HSE06 predicts that FrAlS₂ (space group C2/c) has a calculated energy band gap of 4.32 eV. r2SCAN gives Y₂FeAl₄Ge₂ (space group I4/mmm) an average net Bader charge per Y atom of 1.56 e, an average net Bader charge per Fe atom of -4.18 e, an average net Bader charge per Al atom of 1.32 e and an average net Bader charge per Ge atom of -2.11 e.